Simulation summary

| Compound | Space group | System | Functional | Remark | Result |
|---|---|---|---|---|---|
| tetragonal AgInS2 | - | - | the Wannier-Mott model (on r²SCAN's masses and permittivity) | by the Wannier-Mott model | computed electron–hole binding energy counted in the optical gap E_opt 0.03 eV |
| tetragonal Ti2Ni2In | P4_2/mnm | (112) facet, nonmagnetic calculation | DFT (r2SCAN) | - | surface energy per unit area 1.94 J m⁻² |
| triclinic Sr4SiN4 | P-1 | - | DFT (r2SCAN) | - | magnetic moment per atom 0.00 Bohr magnetons per atom |
| rhombohedral Ti3ON | R3c | (11-23) facet | the study of adsorption in BEEF-vdW (on RPBE's structures) | - | standard deviation of the hydrogen adsorption energy over the BEEF-vdW ensemble 0.07 eV |
| monoclinic Ag2Al2Te3Se | C2 | - | G0W0 from r²SCAN (with r²SCAN's spin-orbit coupling added) | - | computed direct QP gap (G₀W₀+SOC) 2.17 eV; computed Eg,dir − Eg (G0W0+SOC) 0.00 eV |
| KLaSi(CN2)4 | P21212 | - | hybrid DFT (HSE06) | - | computed direct band gap 5.28 eV; computed fundamental gap including spin–orbit effects 5.23 eV |
| Ag8Cd3ZrGe4Te12Se4 | Cm | (20-1) surface | r²SCAN+rVV10 | perhaps lowered by a distortion | surface energy per unit area 0.33 J m⁻² |
| orthorhombic AgMg2GaS4 | Pmn2_1 | - | DD-r²SCANH with spin-orbit coupling | - | computed E_gap 4.22 eV |
| orthorhombic BiIn2Te3 | Immm | (103) facet | RPBE | - | surface energy per unit area 0.08 J m⁻² |
| monoclinic CuTaO3 | C2/m | (110) facet | the study of adsorption in HSE06 (starting from r²SCAN's structures) | - | adsorption energy E_ads of CO calculated with the HSE06 hybrid functional -0.47 eV |
| orthorhombic CoB | Pnma | - | DFT (r2SCAN) | - | weighted surface energy of the Wulff shape 2.81 J m⁻²; fraction of the Wulff shape covered by the predominant {hkl} family 31 %; flatness of the crystal's equilibrium form 1.1; elongation ratio of the Wulff shape 1.14; Wulff shape sphericity Ψ 0.93; E_f of a 5 nm nanoparticle -0.116 eV per atom |
| K2SrSnTe4 | P21212 | - | hybrid DFT (HSE06) | - | computed E_gap 1.58 eV |
| monoclinic MnSiO3 | C2/c | - | r²SCAN+U | - | elongation ratio of the Wulff shape 1.259 |
| rhombohedral Pb2SbI | R-3m | (10-17) facet | DFT (r2SCAN) | - | surface energy per unit area 0.24 J m⁻² |
| cubic MgO | Fm-3m | - | DFT (r2SCAN) | - | STH level depth 1.12 eV; hole self-trapping energy 0.33 eV |
| orthorhombic Ca2Au3 | Immm | (101) facet | DFT (r2SCAN) | - | WF 2.98 eV |